DFT results

Crystal	Space group	Case	Functional	Remark	Result
gas-phase dissociative electron attachment e⁻ + W(O)Me2 → WMe2 + O⁻	-	-	B2GP-PLYP-D3(BJ)//ωB97X-D3(BJ)	not checked against measurements; a ground state's spin is unsure	minimum energy thermochemically required for the reaction at 0 K 6.49 eV
bare RuAl(110)	-	surface Ru atom (bonded to H, 6 Al and 4 Ru; 0.1 Å above the adsorbate-free surface's top heavy atom) beside intact adsorbed SiMe4, coverage 1.00 per nm²	PBEsol ΔSCF on r2SCAN+rVV10 geometries	its lab check passed, but had no case like this; its calibration, in a metal, may not carry over	Ru 3d5/2 core-level binding energy relative to E_F (calibrated against one experimental peak) 278.63 eV
SiMe2Cl2 adsorbed on bare anatase TiO2(101)	-	coverage 0.86 per nm², intact	HSE06-D3//r2SCAN+rVV10	not checked against measurements; at best metastable, as a reacted form is lower in r2SCAN+rVV10	E_slab+ads − E_slab − E_ads,free -0.98 eV
α-quartz silicon dioxide	-	cadmium-for-silicon substitution (CdSi), net spin 4 μB at charge +2 and 3 μB at charge +1, in a metastable form at charge +1	HISS	the same atoms are lower as another defect; the spin is unsure; such values missed their lab check	emission FWHM at 0 K for electron capture in charge state +2 0.60 eV
one Pb atom on free-standing single-layer h-BN with a one-ring hole of six atoms, mono-H-terminated at its 6 rim atoms	-	at the transition state for passing through	r2SCAN+rVV10	-	d_⊥ from the sheet mid-plane 0.10 Å; Bader charge of Pb 0.28 e; Hirshfeld magnetic moment of Pb 0.00 Bohr magnetons; total spin magnetic moment 0 Bohr magnetons; shortest Pb-H distance 2.10 Å; shortest Pb-N distance 2.63 Å
two-atom system of uncharged Ti and Fe in free space	-	lowest electronic state found, the interaction energy over the bare nuclei's repulsion	scalar-relativistic r2SCAN	not checked against measurements	interatomic screening function at 0.2 Å separation 0.259; interatomic screening function at 0.25 Å separation 0.198; interatomic screening function at 0.3 Å separation 0.152; interatomic screening function at 0.35 Å separation 0.119; interatomic screening function at 0.4 Å separation 0.0955; interatomic screening function at 0.45 Å separation 0.0784
F⁻ attack on a SiH2(OH)-Ge(GeH3)3 cluster representing SiGe with Si–Ge bond rupture in aqueous medium	-	3 further explicit waters, etchant at 1 mol/L, associative path	ωB97M-V/C-PCM//B3LYP-D4	this method missed its lab check; the change with temperature is unreliable; ωB97M-V's barriers for Ge and SiGe are far above those from measured etch rates	log10 k (Eyring, per bond, k in s⁻¹, 80 °C, 1 M etchant) 5.7
CHCCHCHCCH* fragmentation step giving CHCCHCHC* + CH* on an W(110) slab	-	-	harmonic transition-state theory on optB88-vdW//rev-vdW-DF2	the same calculation in rev-vdW-DF2 missed its lab check on barriers	log10(k_f/s⁻¹) at 200 °C 2.4; log10(k_f/s⁻¹) at 300 °C 4.3; log10(k_f/s⁻¹) at 400 °C 5.7; log10 of the backward rate constant in site⁻¹ s⁻¹ at 300 °C and unit coverages 3.3; log10 of the reactive sticking probability at 300 °C 0.0
clean Mo(110)	-	reaction [C6H6N]* + Mo(NtBu)2(NMe2)2 → NMe2* + [C6H6N]Mo(NtBu)2(NMe2)* (Mo(NtBu)2(NMe2)2 = bis(tert-butylimido)bis(dimethylamido)molybdenum) at a full inhibitor layer of aniline (bound by aniline → C6H6N* + ½ H2; 2.6 per nm²), less one molecule per cell,, 1.54 nm² cell, gas at 10 Pa	transition-state theory on r2SCAN+rVV10	not checked against measurements; an unconfirmed saddle; with estimated vibrations	Arrhenius parameter E_a for the rate constant from the adsorbed state at 250 °C 0.07 eV; log10 of the attempt frequency for reaction from the adsorbed state in s⁻¹ at 250 °C 9.5; lg(k/s⁻¹) for the reaction starting from the adsorbed state, 250 °C 8.8; log k_b (base 10, backward reaction, s⁻¹) at 250 °C 5.3; log10 of the forward rate per site in s⁻¹ at 250 °C, ignoring the reverse reaction 3.1
the gas-phase dissociative electron attachment e⁻ + GeF4(py) → GeF3(py) + F⁻	-	py: pyridine	PBE0-D3(BJ)//ωB97X-D3(BJ)	not checked against measurements	minimum energy thermochemically required for the reaction at 0 K 1.97 eV
In4 cluster adsorbed on clean AlN(10-10)	-	lowest form found, unreacted with the surface	rev-vdW-DF2	the same calculation in r2SCAN+rVV10 missed its lab check	energy gain per atom on clustering of isolated adatoms (positive if clustering is favourable) 0.37 eV; binding energy of one atom to the rest of the adsorbed cluster, relative to an isolated adatom (positive if bound) 0.66 eV; E_b/n relative to isolated gas-phase atoms (positive = bound) 2.36 eV; E_frag (2 + 2 atoms, fragments adsorbed) 1.05 eV
hydrogen abstraction from NH3* by acac*, yielding NH2* and Hacac*, on Ru(10-15)	-	Hacac: acetylacetone (enol), acac: acetylacetonate	rev-vdW-DF2	-	r(N···H) of the scissile bond in the transition structure 1.42 Å; oxygen-hydrogen distance in the activated complex (bond being formed) 1.14 Å; absolute value of the transition-state imaginary frequency, frozen slab 589 cm-1; net Bader charge of the adsorbate at the transition state -0.61 e; ZPE difference between transition state and initial state -0.11 eV
the gas-phase dissociative ionization e⁻ + GaMe2F → GaMe2 + F⁺ + 2 e⁻	-	-	r2SCAN-D4//ωB97X-D3(BJ)	not checked against measurements	minimum energy thermochemically required for the reaction at 0 K 23.30 eV
IrCl(CO)* → IrCl* + CO* on Si-terminated IrSi(011) (lattice parameters b < a < c)	-	-	harmonic transition-state theory on optB88-vdW//rev-vdW-DF2	the same calculation in rev-vdW-DF2 missed its lab check on barriers	log10(k_f/s⁻¹) at 200 °C 1.4; log10(k_f/s⁻¹) at 300 °C 3.3; log10(k_f/s⁻¹) at 400 °C 4.7; log10 of the backward rate constant in site⁻¹ s⁻¹ at 300 °C and unit coverages 8.5
two-atom system of uncharged Nb and I in free space	-	lowest electronic state found, head-on collision, by centre-of-mass energy	scalar-relativistic CCSD(T)	not checked against measurements	minimum internuclear distance at a collision energy of 1 eV 2.037 Å; minimum internuclear distance at a collision energy of 3 eV 1.955 Å; minimum internuclear distance at a collision energy of 10 eV 1.779 Å; minimum internuclear distance at a collision energy of 30 eV 1.552 Å; minimum internuclear distance at a collision energy of 100 eV 1.251 Å; minimum internuclear distance at a collision energy of 300 eV 0.970 Å
formation of [Zn(C2H2N3)(H2O)5]⁺ from [Zn(H2O)6]²⁺ and C2H2N3⁻ with release of H2O in aqueous solution	-	ligand, in any protonation state: 1,2,4-triazole	PBE0-D3(BJ)/SMD//B3LYP-D4 with 12 explicit outer waters	the same calculation in ωB97M-V/SMD missed its lab check; the method's mean absolute error on like measurements is 2.2 log units	decadic logarithm of the complexation constant at 25 °C 5.7
gas-phase dissociative ionization e⁻ + Ir(OMe)2 → Ir(OMe) + OCH3⁺ (rearranged) + 2 e⁻	-	-	B2GP-PLYP-D3(BJ)//ωB97X-D3(BJ)	not checked against measurements; a ground state's spin is unsure	minimum energy thermochemically required for the reaction at 0 K 10.90 eV
reaction of H3PO4 with Si(OSiH3)2(OH)–OH (model compound for SiO2) that cleaves the Si–O linkage in aqueous solution	-	3 further explicit waters, etchant at 1 mol/L, associative path	ωB97M-V/C-PCM//B3LYP-D4	this method missed its lab check	ΔG(separated reactants → reactant complex) at 25 °C 13.4 kJ/mol; activation free energy from the separated reactants to the first transition state (Si–O bond formation) at 25 °C 44.0 kJ/mol; ΔG(INT1, adduct) at 25 °C relative to separated reactants 38.3 kJ/mol; ΔG(IM2) relative to isolated reactants (adduct, T = 25 °C) 59.9 kJ/mol; ΔG(TS3, Si–O cleavage) vs. separated reactants at 25 °C 58.8 kJ/mol; Gibbs free energy of the product complex relative to the separated reactants at 25 °C 24.3 kJ/mol
a free-standing (111) film of 5 cation layers cut from polar orthorhombic (Pca21) ZrO2	-	polar axis c, with 3 H2O taken up on each face per 46 Å² cell	r2SCAN on r2SCAN+rVV10 geometries	not checked against measurements	polymorph energy of the bulk from which the slab was cut, measured from the monoclinic (P21/c) bulk 50.0 meV per cation
α-aluminium oxide	-	carbon-for-oxygen substitution (CO), charge +3, spin 1/2, about C1 symmetry, nucleus: Al with 5 O at 1.85 to 1.97 Å and 1 C at 2.18 Å, 2.18 Å from the atom with the most spin	DFT-HSE06	-	²⁷Al quadrupolar coupling constant 5.20 MHz; quadrupolar asymmetry parameter η_Q 0.15; spin density integrated over the atom's Voronoi cell 0.030 electrons; net s-electron spin within the atom's projector augmented-wave sphere 0.002 electrons; integrated p spin density inside the atomic PAW sphere 0.009 electrons; N_d↑ − N_d↓ in the atom's PAW sphere 0.008 electrons
antipolar Pbca-HfO2 with 9.38% of the host cations replaced by zinc and 4.69% of the oxygen sites left vacant to compensate	-	stress-free, one quasi-random Hf29Zn3O61 cell	r2SCAN+rVV10	not checked against measurements	relative energy with respect to the ferroelectric Pca2_1 phase -10.1 meV per formula unit
a-SiCN:H (39 at.% H, Si36N22C28H54)	-	one NH3 molecule, at one cell's bottleneck, centred 1.84 Å from the nearest atom of the undisturbed glass, closest contact H to H 1.97 Å, at the transition state	r2SCAN+rVV10	the glass is a bond-switching model	guest harm. vib. freq. (7th highest, glass fixed) 320 cm-1; guest harm. vib. freq. (8th highest, glass fixed) 210 cm-1; guest harm. vib. freq. (9th highest, glass fixed) 190 cm-1; guest harm. vib. freq. (10th highest, glass fixed) 140 cm-1; guest harm. vib. freq. (11th highest, glass fixed) 110 cm-1
NiAl (nickel monoaluminide)	Pm-3m, no. 221	Ti–C complex, with Ti substituting for Al and C sitting off-center in the Ni vacancy,, CsCl type structure, 108-site supercell, 1.96 Å apart, on lattice sites 2.48 Å apart, sharing 3 host neighbours, C beside 1 Ni and 3 Al	DFT-r2SCAN	-	excess relaxation volume of the pair over the two separated defects combined -0.2 Å^3; max. displacement of a matrix atom 0.26 Å; Bader charge on Ti 1.45 e; minimum Ti-Ni distance 2.53 Å; offset Δr(Ti) from the lattice site 0.12 Å; Bader charge on C -2.20 e
Zn2SrGe2	I4/mmm, no. 139	r2SCAN structure	DFT-HSE06	-	ρλ along the a axis at constant λ 29.6 ×10⁻¹⁶ Ω m²; c-axis ρ₀λ figure of merit in the constant-mean-free-path approximation 42.0 ×10⁻¹⁶ Ω m²; resistivity scaling figure of merit ρλ (constant-λ approximation, from orientation-averaged σ) 32.8 ×10⁻¹⁶ Ω m²
Si dangling bond with three Si back-bonds in the near-interface region of Si(001) covered by Si2N2O	-	1.0 Å into the Si from interface 2, total charge +1, reaction: Si-H + H in a bond of the channel → bare Si + H2	r2SCAN + transition-state theory with a kT/h prefactor	one path at one site in one model; the H2 is bound to the site; the same calculation in HSE06 missed its lab check	log10 k_−1 (k_−1 in s⁻¹, reverse step, ZPE-corrected) at 125 °C 10.7; log10 k_−1 (k_−1 in s⁻¹, reverse step, ZPE-corrected) at 400 °C 11.8
gas-phase dissociative ionization e⁻ + Zn(allyl)Me → ZnMe⁺ + allyl + 2 e⁻	-	-	r2SCAN-D4//ωB97X-D3(BJ)	not checked against measurements	minimum energy thermochemically required for the reaction at 0 K 9.64 eV
clean (010) face of orthorhombic NiSi (Pnma, shortest axis b)	-	surface Ni atom (bonded to 4 Si, and to Cl of the adsorbate; 0.1 Å above the adsorbate-free surface's top heavy atom; one of 2 alike) beside reacted MoCl5 (split into Cl4Mo (on Ni and Si) and Cl (on Si)), coverage 0.89 per nm²	RPBE ΔSCF on r2SCAN+rVV10 geometries	its lab check passed, but had no case like this; the thin slab distorts; the surface is metastable, as it has a lower form; other products may be lower	binding energy offset of the nickel 2p3/2 photoemission peak from the substrate's own peak -0.92 eV
Cl-covered Si(001)-2×1, with one C atom just under the site	-	reaction H(g) + Cl* → HCl(g) (abstraction by a radical) at a surface Si atom, 2.36 nm² cell	transition-state theory on HSE06-D3(BJ)//r2SCAN+rVV10	r2SCAN+rVV10 missed its lab check on barriers	log10 of the rate in s⁻¹ per unoccupied site for gas-phase reactant at 1 Torr crossing the barrier at 400 °C 2.8; log10 of the rate in s⁻¹ per unoccupied site for gas-phase reactant at 1 Torr crossing the barrier at 600 °C 3.5; log10 of the rate in s⁻¹ per unoccupied site for gas-phase reactant at 1 Torr crossing the barrier at 800 °C 4.0; log10 of the rate in s⁻¹ per unoccupied site for gas-phase reactant at 1 Torr crossing the barrier at 1000 °C 4.3
a-InGaZnO (In:Ga:Zn = 1:3:2)	-	In atom (bonded to 5 O and 1 H; to 5 O without the defect; 1.91 Å from the defect) at interstitial H (charge -1; as H on metal; nearest metals Zn at 1.8 Å, In at 1.9 Å, Ga at 2.7 Å, In at 3.2 Å and Ga at 3.2 Å)	DFT-r2SCAN	such values missed their lab check, which had only other elements; a learned potential made the glass; usually not the lowest form at this charge	C_Q(¹¹⁵In) 296 MHz; η_Q 0.38
a-InGaZnO (In:Ga:Zn = 1:1:4)	-	O atom (bonded to 2 In and 2 Zn; 3.20 Å from the defect) at interstitial H (charge -1; as H on metal; nearest metals Zn at 1.6 Å, Zn at 1.9 Å, Zn at 2.6 Å, Zn at 2.8 Å and Zn at 2.9 Å)	HSE06 on r2SCAN geometries	such values missed their lab check; a learned potential made the glass; usually not the lowest form at this charge; includes a lasting rearrangement of the glass	¹⁷O NMR quadrupolar coupling parameter C_Q 1.97 MHz
C2H6 adsorbed on Ni(111)	-	-	r2SCAN+rVV10//rev-vdW-DF2	the same calculation in rev-vdW-DF2 missed its lab check	chemisorption or physisorption energy (negative if bound) -0.30 eV; formation energy relative to CH4(g) and H2(g) 0.50 eV
SiHBr3 on a C54 TiSi2(131) surface terminated by both Si and Ti atoms (indexed with a < b < c)	-	-	detailed balance with unit sticking on optB88-vdW//rev-vdW-DF2	the same calculation in rev-vdW-DF2 missed its lab check on binding energies; some starts fell apart, so it may be short-lived	log10 of the thermal desorption rate constant k_des in s⁻¹ at 200 °C 3.2; log10 of the thermal desorption rate constant k_des in s⁻¹ at 300 °C 5.5; log10 of the thermal desorption rate constant k_des in s⁻¹ at 400 °C 7.0